| formula | space group | system | method | remark | result |
|---|---|---|---|---|---|
| hexagonal NRe₃ | P6̄m2 | - | rVV10 | - | density of electronic states g(E) within roughly 0.2 eV on either side of the Fermi level 0.449 states/eV per atom; average electron speed at the Fermi level 5.908 10⁵ m/s |
| orthorhombic LuO₃ | Cmcm | -2% biaxial strain in the (001) plane | AM05 | - | density of electronic states g(E) within roughly 0.2 eV on either side of the Fermi level 1.047 states/eV per atom |
| TaAu3 | P63/mmc | on the lattice of TaRh3 | PBEsol | doubtful: the average over energy may be far from the value at the Fermi level itself, and can even change the other way | density of electronic states g(E) within roughly 0.2 eV on either side of the Fermi level 0.673 states/eV per atom |
| MoSi2-type Ti2Pd | I4/mmm | +1.5% biaxial strain in the (110) plane | r²SCAN+rVV10 | - | density of electronic states g(E) within roughly 0.2 eV on either side of the Fermi level 0.605 states/eV per atom; average electron speed at the Fermi level 4.362 10⁵ m/s |
| tetragonal MoNZr | P4/nmm | - | HSE06 | - | density of electronic states g(E) within roughly 0.2 eV on either side of the Fermi level 0.310 states/eV per atom; Voigt–Reuss–Hill shear modulus 157.4 GPa; Young's modulus (Voigt–Reuss–Hill average) 395.1 GPa; C11 515.7 GPa; C12 149.8 GPa; C13 155.4 GPa |
| tetragonal InSeZr | P4/nmm | - | r2SCAN | - | density of electronic states g(E) within roughly 0.2 eV on either side of the Fermi level 0.452 states/eV per atom; unscreened plasma energy averaged over polarisation directions 4.261 eV; in-plane Drude plasma frequency 5.138 eV; Drude ħω_p (c-axis component) 1.290 eV; orientationally averaged ρλ figure of merit 18.90 10⁻¹⁶ Ω m²; basal-plane resistivity scaling figure of merit (ρ_0λ) 13.39 10⁻¹⁶ Ω m² |
| CuIn4Sb4S | R3m | - | BLYP | - | density of electronic states g(E) within roughly 0.2 eV on either side of the Fermi level 0.510 states/eV per atom |
| Sc2SbTe | P4/mmm | - | WC | - | density of electronic states g(E) within roughly 0.2 eV on either side of the Fermi level 0.507 states/eV per atom; average electron speed at the Fermi level 5.252 10⁵ m/s |
| V2MoTe6 | C2/m | - | SOGGA | doubtful | density of electronic states g(E) within roughly 0.2 eV on either side of the Fermi level 0.415 states/eV per atom |
| trigonal BP₂Sb | P3m1 | - | SCAN | - | density of electronic states g(E) within roughly 0.2 eV on either side of the Fermi level 0.332 states/eV per atom |
| orthorhombic Nb₂NiSi₂ | Immm | - | PBEsol | - | density of electronic states g(E) within roughly 0.2 eV on either side of the Fermi level 0.295 states/eV per atom; Voigt–Reuss–Hill shear modulus 134.1 GPa; Young's modulus (Voigt–Reuss–Hill average) 333.1 GPa; Poisson's ratio (Voigt–Reuss–Hill average) 0.242; polycrystalline P-wave velocity 7.428 km s⁻¹; aggregate shear-wave velocity V_S 4.331 km s⁻¹ |
| cubic F₆RaRb | Pm3̄ | +2% uniaxial strain along [001] | r2SCAN | - | density of electronic states g(E) within roughly 0.2 eV on either side of the Fermi level 1.359 states/eV per atom; energy difference ΔE with respect to the unstrained lattice 0.590 meV atom⁻¹; σ_uniaxial (tensile > 0) 0.476 GPa |